Calculated properties

formula & symmetry & system & method & remark & result \\
\hline
Bi2 O6 U1 & P-3m1, No. 164 & - & HSE06 & - & calculated band gap 2.91 eV \\
Hg1 Mg1 O2 & R-3m, No. 166 & - & HSE06 & - & volume 13.4 Å³/atom \\
Ca1 Ge6 Ni4 & I-42m, No. 121 & - & SevenNet-l3i5 (machine-learned potential) & - & volume 16.0 Å³/atom \\
Al1 Rh5(101) surface & P4/mmm, No. 123 & 10.6 Å thick film & PBEsol & - & density of states within about 0.2 eV of the Fermi level 1.244 states/eV per atom \\
Mg2 Se4 Te1 Zn3(11-20) surface & R3m, No. 160 & 6.2 Å thick film & r2SCAN+SOC & doubtful: it includes the strain energy of another functional's geometry & surface energy 0.40 J/m2 \\
As1 Mg1 Sb1 Si1 & I212121, No. 24 & - & PBEsol+U & - & volume 26.5 Å³/atom \\
K2 Mo1 O3 S1 & P-1, No. 2 & F(S) defect, site fraction 1/4 & r²SCAN & - & substitution energy -1.45 eV \\
HfRu2In & P4/mmm & neutral Hf vacancy, 32-atom cell, from the pure elements & AM05 & doubtful: it includes the strain energy of another functional's geometry & defect formation energy 5.81 eV \\
Hf2ZrTiN4 & P4/mmm & O substituting for N (next to 4 Hf and 2 Zr), 1 in 16 & HSE06 & - & substitution energy -0.91 eV \\
N3 Y2 Zr2 & P-1, No. 2 & neutral Vac(N) defect (next to 3 Y and 3 Zr), 35-atom simulation cell & PBEsol & - & density of states within about 0.4 eV of the Fermi level 0.463 states/eV per atom \\
F2 O6 P2 Zr1 & - & sheet & PBEsol & - & ionization energy 7.93 eV \\
SrMgRh4 & F-43m & neutral Sr vacancy, 24-atom cell, from the pure elements & LDA & doubtful: it includes the strain energy of another functional's geometry & defect formation energy 3.34 eV \\
Ag1 B1 Hg2 Se4 & I-4, No. 82 & Sb(Hg) defect (site 1 of 2), site fraction 1/8 & r²SCAN & - & lattice constant a 5.918 Å; lattice constant c 11.28 Å; mean distance from the doped site to its 4 nearest neighbours 2.796 Å; change in volume per atom 2.300 % \\
P2 Rb1 S7 V1 & C2, No. 5 & - & PBEsol+DMFT & - & largest lasting moment of a d shell in the paramagnet 2.056 μB; largest instantaneous moment of a d shell 2.355 μB \\
BiNbO4 & C2/c & - & LDA & - & hole mass (harmonic mean over directions) 0.697 m_e \\
Ba7 Bi3 O2 & I4/mmm, No. 139 & Sn(Bi) defect (9-fold site), site fraction 1/6 & PET-MAD-S 1.6 (machine-learned potential) & - & substitution energy 0.89 eV \\
tetragonal AgInS2 & - & Au(In) defect, site fraction 1/8 & SG4 & - & substitution energy 2.58 eV \\
As2 Fe1 Rh1 Sr1(100) surface & I-4m2, No. 119 & 7.9 Å thick film & r²SCAN & - & net moment 0.41 μB/atom \\
Co1 Fe7 & Pmmm, No. 47 & neutral Vac(Fe) defect (site 4 of 5), 32-atom simulation cell & vdW-DF2 & - & density of states within about 0.4 eV of the Fermi level 1.008 states/eV per atom; spin polarisation near the Fermi level 7.25 %; net spin moment of the cell 68.81 μB; largest spin moment on one atom 2.502 μB \\
Ag1 Cl3 Mg1(10-11) surface & R-3, No. 148 & 10.7 Å thick film & LDA & - & electron affinity 4.37 eV \\
Br6 Fr2 K1 Y1 & Fm-3m, No. 225 & - & HSE06 & - & lattice constant a 11.89 Å; density 4.167 g/cm³; mean distance to the nearest neighbour 3.104 Å; shortest distance between two atoms 2.780 Å \\
Bi1 Sr4 Te3 & Pm-3m, No. 221 & S(Te) defect, site fraction 1/12 & r²SCAN & - & density of states within about 0.4 eV of the Fermi level 0.496 states/eV per atom \\
Fe2 Si1 & P-3m1, No. 164 & - & HSE12s & - & density of states within about 0.4 eV of the Fermi level 0.315 states/eV per atom; spin polarisation near the Fermi level -42.55 %; largest spin moment on one atom 3.140 μB \\
Mg2GeSi2O8 & C2/m & (001) surface, 15.2 Å film & HSE06 & - & electron affinity 3.52 eV \\
Zr6IrSn2 & P-62m & In substituting for Sn, 1 in 6 & HSE06 & - & density of states within about 0.4 eV of the Fermi level 0.729 states/eV per atom \\
Al5 P4 Sb1 & C2/m, No. 12 & - & PET-OMat-S (machine-learned potential) & - & volume 17.8 Å³/atom \\
Hf1 Ru1 Sc4 & P4/mmm, No. 123 & - & HSE06 & - & density of states within about 0.4 eV of the Fermi level 0.640 states/eV per atom \\
Au3 Sc4 Sn1(10-10) surface & R-3m, No. 166 & 6.9 Å thick film & PBEsol & - & density of states within about 0.2 eV of the Fermi level 0.936 states/eV per atom \\
MoRu2Ni & P4/mmm & - & r²SCAN & - & density of states within about 0.4 eV of the Fermi level 0.765 states/eV per atom \\
ilmenite-type MgGeO3 & - & W(Ge) defect, site fraction 1/8 & r²SCAN & - & net spin moment of the cell 2 μB \\
Cu6 La2 Sr1 & P6/mmm, No. 191 & - & r²SCAN & - & volume 21.1 Å³/atom \\
Ga1 In1 O2 Ti6 & Amm2, No. 38 & - & SG4 & doubtful: it includes the strain energy of another functional's geometry & energy of mixing from Ti3GaO and Ti3InO in the Cmcm structure 9.158 meV/atom \\